First-principles data

According to r2SCAN+rVV10+SOC, CuTlF3 (space group I4/mcm, #140) has a density of states N(E) averaged over approximately E_F ± 0.2 eV of 0.255 states/eV per atom. At the optPBE-vdW level, Al5NiPt2Ru2(110) (space group P4/mmm, #123) (6.4 Å thick film) (remark: doubtful) shows a density of states N(E) averaged over approximately E_F ± 0.2 eV of 0.449 states/eV per atom.